First-principles data

We ran r2SCAN+U on Co4AmO8 (C2/m) and found that its net spin moment is 0.38 μB/atom. Measurements on CoCl2·6H2O (C2/m) find a density of 1.924 g/cm³ (given as specific gravity). We ran r2SCAN+U+rVV10 on CoCl<sub>2</sub>·6H<sub>2</sub>O (C2/m, monoclinic) and found that its energy above the convex hull is 0.0 meV atom⁻¹ and its calculated density is 2.04 g/cm³. When Ru<sub>2</sub>ZrSi (Cmcm, orthorhombic) is calculated with DFT (r2SCAN), the plasma energy ħω_p is 3.02 eV, the v<sub>F</sub>,rms is 3.10 ×10⁵ m/s, the ρλ is 17.9 ×10⁻¹⁶ Ω m², the lowest plasma frequency ω<sub>p</sub> is 2.91 eV, the maximum plasma frequency is 3.08 eV and the figure of merit ρλ along the optimal transport axis is 17.4 ×10⁻¹⁶ Ω m². When C<sub>5</sub>H<sub>12</sub>ClNO<sub>2</sub> (P2<sub>1</sub>, monoclinic) is calculated with r2SCAN + SOC, the magnitude of the valence-band spin splitting is 21 meV, the spin-splitting parameter α of the valence band is 0.06 eV Å and the spin splitting of the conduction band is 0.00 meV. When Y<sub>2</sub>Zn<sub>2</sub>Ga (C2/m, monoclinic) is calculated with DFT (r2SCAN), the lightness in the CIE L*a*b* color space is 75, the a* (CIELAB colour) is 4, the b* coordinate in CIELAB colour space is 7 and the CIELAB chroma C* is 8. When NaMoSi<sub>2</sub>O<sub>6</sub> (C2/c, monoclinic) is calculated with r2SCAN+U, the electron density-of-states effective mass is 4.5 mₑ, the N<sub>c</sub> at 300 K is 2.4e+20 cm⁻³, the E(next same-spin CB) − E(lowest CB) is 0.01 eV, the m<sub>h</sub> is 7.1 mₑ, the hole DOS effective mass is 12 mₑ and the effective density of states in the valence band at 300 K is 1e+21 cm⁻³. When Sr8ON4 (F-43m) is calculated with r2SCAN+rVV10, the bulk modulus B is 46 GPa. We ran r2SCAN+rVV10 on TlAgSr<sub>2</sub>I<sub>6</sub> (R3, rhombohedral) and found that its computed minimum vertical band gap in the presence of SOC is 3.22 eV. When C<sub>16</sub>H<sub>15</sub>F<sub>6</sub>N<sub>2</sub>P (P-1, triclinic) is calculated with r2SCAN+rVV10, the enthalpy of formation is -0.54 eV per atom. When BaLaPt<sub>8</sub>B<sub>2</sub> (P6/mmm, hexagonal) is calculated with DFT (r2SCAN), the unscreened Drude plasma energy is 3.67 eV, the minimum Drude plasma frequency over polarization directions is 2.59 eV, the negative of the ratio of the real to the imaginary part of the permittivity at 633 nm is 0.07, the solar-weighted absorptance of an optically thick sample is 41 %, the daylight transmittance of a 10 nm film is 23 % and the hyperbolic window width is 0.00 eV. When C<sub>11</sub>H<sub>11</sub>NO<sub>5</sub> (P-1, triclinic) is calculated with r2SCAN+rVV10, the nitrogen 2p occupation number per atom is 1.9 and the occupied N 2p band centre relative to the VBM is -7.37 eV. We ran r2SCAN+rVV10 on C<sub>26</sub>H<sub>24</sub>Cd<sub>2</sub>N<sub>6</sub>O<sub>14</sub> (P-1, triclinic) and found that its energy above the convex hull is 271 meV atom⁻¹, its cohesive energy of the solid is 4.93 eV per atom and its calculated density is 1.92 g/cm³. We ran r2SCAN+U on CuNiPtO<sub>4</sub> (Imma, orthorhombic) and found that its V/N is 11.0 Å³ per atom. We ran r2SCAN+rVV10 on CaLa<sub>3</sub>S<sub>4</sub> (Pm-3m, cubic) and found that its σ<sub>abs</sub>/V for a small spherical nanoparticle in water at λ = 400–700 nm is 30 μm²/μm³ and its σ<sub>abs</sub>/V for a small spherical nanoparticle in water at λ = 700–1350 nm is 27 μm²/μm³. When TlPbBr2Cl (Cmcm) is calculated with r2SCAN shifted to the HSE06 gap + SOC, the E<sub>onset</sub> (direct absorption, α = 1/μm) is 2.93 eV, the computed absorption onset relative to the band gap is 0.12 eV, the E<sub>onset</sub> (direct absorption, α = 10/μm) is 3.44 eV, the absorption coefficient at 589 nm from direct transitions is 0.00 per μm and the maximum theoretical PV efficiency for a 0.5-micrometer-thick absorber (direct absorption only) is 5.3 %. We ran r2SCAN+rVV10 shifted to the HSE06 gap on 2H-VS<sub>2</sub> and found that its static index of refraction (electronic only) is 3.76, its ion-clamped dielectric constant is 14.1, its n(589 nm) is 3.59, its long-wavelength birefringence is 0.803, its optical anisotropy Δn (589 nm) is 0.777 and its E<sub>onset</sub> (direct absorption, α = 1/μm) is 0.92 eV. We ran r2SCAN+rVV10 on MnTe5 (Cmmm) (remark: elastically unstable) and found that its calculated density is 6.26 g/cm³. We ran DFT (r2SCAN) on La3Ni2Ga3 (P-62m) and found that its lanthanum 5d occupation number per atom is 2.3, its barycentre of the filled part of the La 5d band referenced to the Fermi energy is -2.13 eV, its lanthanum 4f occupation number per atom is 0.2, its barycentre of the filled part of the La 4f band referenced to the Fermi energy is -1.26 eV, its nickel 3d occupation number per atom is 8.9 and its barycentre of the filled part of the Ni 3d band referenced to the Fermi energy is -1.77 eV. We ran r2SCAN+rVV10 shifted to the HSE06 gap on ordered CsI<sub>0.75</sub>Br<sub>0.25</sub> (Cmmm, orthorhombic) and found that its E<sub>onset</sub> (direct absorption, α = 1/μm) is 5.02 eV, its computed absorption onset relative to the band gap is 0.05 eV, its E<sub>onset</sub> (direct absorption, α = 10/μm) is 5.47 eV, its absorption coefficient at 589 nm from direct transitions is 0.00 per μm and its maximum theoretical PV efficiency for a 0.5-micrometer-thick absorber (direct absorption only) is 0.0 %. When SmMoO<sub>4</sub>Br (P-1, triclinic) is calculated with r2SCAN shifted to the HSE06 gap, the static index of refraction (electronic only) is 2.00, the ion-clamped dielectric constant is 4.02, the n(589 nm) is 2.06, the long-wavelength birefringence is 0.158, the optical anisotropy Δn (589 nm) is 0.176 and the Abbe number V<sub>d</sub> is 25. We ran r2SCAN+rVV10 on Na2Ni2NpTe4 (C2/m) and found that its electric field gradient V<sub>zz</sub> at Na is -0.15 ×10²¹ V/m², its EFG asymmetry (Na) is 0.64, its unsigned quadrupole coupling constant (QCC) of Na is 0.375 MHz, its highest nuclear quadrupole resonance frequency of sodium is 0.200 MHz, its electric field gradient V<sub>zz</sub> at Ni is 4.44 ×10²¹ V/m² and its EFG asymmetry (Ni) is 0.73. When Ag<sub>2</sub>Ge<sub>3</sub>Br<sub>8</sub> (C2/m, monoclinic) is calculated with r2SCAN+rVV10, the average volume of silver atoms by Bader partitioning is 19.7 Å3, the average volume of germanium atoms by Bader partitioning is 17.6 Å3 and the average volume of bromine atoms by Bader partitioning is 33.4 Å3. When Ba<sub>2</sub>Al<sub>7</sub>Ge (P-4m2, tetragonal) is calculated with DFT (r2SCAN), the plasma energy ħω_p is 4.23 eV, the v<sub>F</sub>,rms is 8.30 ×10⁵ m/s, the ρλ is 24.5 ×10⁻¹⁶ Ω m², the lowest plasma frequency ω<sub>p</sub> is 1.52 eV, the maximum plasma frequency is 5.07 eV and the figure of merit ρλ along the optimal transport axis is 17.4 ×10⁻¹⁶ Ω m². We ran DFT (r2SCAN) on CaPdGa (Pbcm, orthorhombic) and found that its interband ε<sub>2</sub> at 0.5 eV is 64, its interband ε<sub>2</sub> at 0.75 eV is 50, its interband ε<sub>2</sub> at 1 eV is 37, its interband ε<sub>2</sub> at 1.25 eV is 26, its interband ε<sub>2</sub> at 1.5 eV is 22 and its interband ε<sub>2</sub> at 2 eV is 16.